First-principles data

Zr2Ni4GaAl (P-3m1); DFT (r2SCAN); L* 73; CIELAB a* (+ red, − green) -2; CIELAB yellow-blue coordinate b* -4; chroma C* 5
Cs4U(SCN)8 (P4/n); r2SCAN+rVV10; C11 18.7 GPa; C12 4.3 GPa; C13 7.2 GPa; C33 18.1 GPa; C44 3.4 GPa; C66 4.0 GPa